Simulation summary

When the (0001) ilmenite-type lithium niobate surface (14.2 Å thick film) is calculated with DFT (PBEsol), the mean distance to the nearest neighbour is 1.922 Å, the distance between the film's outermost nuclei is 12.42 Å and the shortest distance between two atoms is 1.881 Å.
We ran HSE06@PBE on the (112̄0) CdHgZn₂S₄ surface [P3m1, #156] (4.0 Å thick film) and found that its electron affinity is 3.6 eV.
We ran PBE+D3(BJ) on a N-for-S substitution (N_S) (next to 3 Hf) in HfZrS₂Se₂ [P3m1, #156] (+1% (0001) epitaxial strain, dopant fraction 1/8) (remark: doubtful) and found that its net spin moment of the cell is 0.195 μB and its largest spin moment on one atom is 0.030 μB.
We ran EAM (force field) on the (010) surface of MgAl4 [P-1] (9.4 Å film) (remark: doubtful) and found that its surface energy is 1.0 J/m².
When an Al-for-Zn substitution (Al_Zn) in MnZnS₂ [Cm, #8] (1 in every 8 substituted) is calculated with DFT (r2SCAN) (remark: doubtful: it includes the strain energy of another functional's geometry), the substitution energy is 0.7 eV.
When a S-for-P substitution (S_P) in zincblende gallium phosphide [F4̄3m, #216] (1 in every 16 substituted) is calculated with DFT (PBE), the substitution energy is 0.7 eV.
When the (112̄0) Nb₂CN surface [R3̄m, #166] (6.3 Å thick film) is calculated with DFT (PBEsol), the density of states within about 0.2 eV of the Fermi level is 0.560 states/eV per atom.
When rocksalt lead selenide [Fm3̄m, #225] is calculated with WC, the calculated band gap is 0.3 eV. In experiments on PbSe (Fm-3m), the band gap is 0.27 eV (approximate).
We ran DFT (PBE) on a Pt-for-Mn substitution (Pt_Mn) (site 1 of 2) in BiMn₂SbO₆ [R3, #146] (1 in every 6 substituted) and found that its lattice constant a is 5.637 Å, its lattice constant c is 14.23 Å, its mean distance from the doped site to its 6 nearest neighbours is 2.064 Å and its change in volume per atom is 2.334 %.
We ran r²SCAN+rVV10 on the (112̄0) NaNCO surface [R3m, #160] (5.2 Å thick film) and found that its ionization potential is 6.2 eV.
We ran PBE+D3(BJ) on CdS (cadmium sulfide) [P3̄m1, #164] and found that its calculated widest gap near the Fermi level is 0.619 eV and its calculated gap between filled and empty levels is 0.619 eV. In the lab, CdS (phase not stated) shows a band gap of 2.4 eV (direct, bulk).
We ran DFT (PBE) on a thin film exposing the (111) face of Ir₂P (diiridium phosphide) (thickness ≈ 10 Å, Co substituted for the outermost Ir) and found that its mean distance to the nearest neighbour is 2.369 Å, its height between the outermost atoms is 7.375 Å and its distance from a replaced site to the nearest atom of the rest of the film is 2.337 Å.
When Hf₃S₄Se₂ [C2/m, #12] is calculated with PBE+D3(BJ), the formation energy is -1.6 eV per atom.
When a two-dimensional structure of Al₂SeS [P3̄m1, #164] (1 layer thick) is calculated with HSE06@PBE, the calculated smallest direct gap is 3.499 eV.
We ran DFT (PBEsol) on a Ga-for-Ge substitution (Ga_Ge) (site 1 of 2) in GeSe₂ (germanium diselenide) [Fdd2, #43] (1 in every 12 substituted) and found that its lattice constant a is 11.43 Å, its lattice constant b is 23.42 Å, its lattice constant c is 8.253 Å, its mean distance from the doped site to its 4 nearest neighbours is 2.429 Å and its change in volume per atom is 6.434 %.
We ran DFT (PBEsol) on a neutral S vacancy (site 1 of 8) in CdHgZn6S8 [P3m1] (48-atom cell, from the pure elements) and found that its formation energy is 1.9 eV.